DFT results

triclinic Ir8 Na1 O48 Sr15 Ta8 [P1, #1]
functional: r²SCAN
E_f: -2.64 eV/atom

ZrGa3 [Pm-3m], interstitial H
functional: r²SCAN
interstitial hydrogen binding energy: -1.19 eV
ΔV on adding one H atom: 6.5 Å³
change in total magnetic moment of the cell on adding one H atom: 0.00 μB

LiMn3Sb2 [P4/nmm]
functional: r²SCAN
V/N: 19.8 Å³/atom

orthorhombic Ir1 Si1 Te1 [Pbca, #61]
functional: r²SCAN
magnetic moment: 0.00 μB/atom

tetragonal Al7 Ge1 Na1 [P4/nmm, #129]
functional: r²SCAN+rVV10
average surface energy γ_avg of the Wulff particle: 0.67 J/m^2
largest {hkl} Wulff area fraction: 54 %
particle flatness (Wulff model): 2.42
Wulff shape elongation: 1
sphericity of the equilibrium crystal shape: 0.81
formation energy at a particle size of 5 nm: 0.061 eV/atom

tetragonal Al1 Ge2 Ru2 [I4/mmm, #139], (110) face
functional: r²SCAN
specific surface energy: 0.97 J/m^2

antifluorite K2O [Fm-3m]
functional: r²SCAN
ion-clamped dielectric constant (r²SCAN): 2.93

cubic Al1 Os2 V1 [Fm-3m, #225], (111) face
functional: r²SCAN
specific surface energy: 3.64 J/m^2

tetragonal Cs3 F5 Zn1 [I4/mcm, #140], (112) face
functional: r²SCAN
specific surface energy: 0.27 J/m^2

LiBa2Mg2Al5N8 [P-1], (100) surface
functional: HSE06, as a correction to r²SCAN
remark: about 1.0 eV more on a face of like energy
HSE06 electron affinity: -0.50 eV
IP (HSE06, most stable facet): 3.08 eV

rhombohedral Ni1 O8 Pt3 Zn1 [R-3m, #166], ion: Cu, by: interstitial, directions: 1
functional: a search for hops corrected in HSE06 (with a learned potential, which alone relaxed some or all structures)
Em (Cu_i, lowest-barrier path, HSE06): 0.71 eV

monoclinic Cd15 Mg8 O32 Pd1 Zn8 [C2/m, #12], (110) face
functional: r²SCAN
specific surface energy: 0.79 J/m^2

tetragonal Be2 Cu1 Rh1 [P4/mmm, #123]
functional: r²SCAN
V/N: 10.2 Å³/atom

CaAl3C2N [P63/mmc]
functional: TASK
TASK-calculated energy separation between the lowest direct gap and the fundamental gap: 0.86 eV

rhombohedral Be17 Nb2 [R-3m, #166]
functional: r²SCAN
V/N: 8.8 Å³/atom

cubic Ba1 Bi1 O6 Te1 Tl1 [F-43m, #216], (110) face
functional: r²SCAN+rVV10
valence band maximum below the vacuum level: 5.48 eV

monoclinic Al2 Ca1 Mg1 N6 Si2 [Pc, #7], (010) face
functional: r²SCAN
specific surface energy: 3.21 J/m^2

cubic Ag6 Cl8 V1 [Fm-3m, #225]
functional: HSE06
calculated band gap: 2.22 eV

rhombohedral Hg1 O7 Zn6 [R3, #146]
functional: HSE06
V/N: 12.6 Å³/atom

Ti14W4B4C17 [R-3m]
functional: GGA-PBEsol
magnetic moment: 0.00 μB/atom

Zn2(NH2)F3 [Pmn21]
functional: derived from HSE06, and from the study of self-trapping (r²SCAN, with the carrier's self-interaction removed), with any spin-orbit correction
calculated separation of the self-trapped hole level from the CBM (any SOC correction included in the gap): 2.85 eV

tetragonal Ba7 Hf4 N1 Nb2 O18 [I4/mmm, #139]
functional: r²SCAN
V/N: 14.8 Å³/atom

LaPd3Si2 [Imma]
functional: r²SCAN
magnetic moment: 0.04 μB/atom

hexagonal Mo1 N2 Zn1 [P6₃mc, #186]
functional: HSE06
calculated band gap: 0.79 eV